First-principles data

## GaAuSe2 in P4_2/m, #84, (101) facet, 17.6 Å film
r2SCAN results
VBM depth below vacuum: 6.14 eV

## ordered In0.4Ga0.6As0.2Sb0.8 in R3m, #160, (11-20) facet, 6.6 Å film
r²SCAN+D3(BJ) results
VBM depth below vacuum: 4.89 eV

## Al2InSb3 in Imm2, #44, (010) facet, 13.3 Å film
HSE03 results
VBM depth below vacuum: 5.02 eV

## P2WO8 in P-3m1, #164, 2D sheet, 1 layer
HSEsol results
VBM depth below vacuum: 10.99 eV

## PtSSe in Cm, #8, 2D sheet, 2 layers
r2SCAN results
remark: doubtful
VBM depth below vacuum: 5.40 eV

## Cu2SrSiS4 in I-42m, #121, (100) facet, 12.3 Å film
r2SCAN results
VBM depth below vacuum: 4.91 eV

## CdO in P6_3/mmc, #194, (10-10) facet, 10.0 Å film
LDA results
VBM depth below vacuum: 5.52 eV

## PdRb2F3Br in Amm2, #38, (110) facet, 3.6 Å film
r²SCAN+rVV10 results
remark: doubtful: the cells may differ in a second way, such as a distortion that only some of them made, so their differences needn't come from the stated change
VBM depth below vacuum: 5.31 eV

## In2CuAsSe2 in I-4m2, #119, (100) facet, 4.2 Å film
PBEsol results
VBM depth below vacuum: 4.82 eV

## ordered Sr0.5Ca1.5Ge in Pmc2_1, #26, (010) facet, 9.0 Å film
HSE12s results
VBM depth below vacuum: 2.45 eV

## ordered Hf0.25Zr0.25Ti0.5Se2 in C2/m, #12, 2D sheet, 1 layer
HSE06+D3(BJ) results
remark: doubtful: this k-mesh is coarse for a metal
VBM depth below vacuum: 5.76 eV

## SrGe2As2 in R-3m, sheet, 1 layer
r2SCAN results
VBM depth below vacuum: 4.62 eV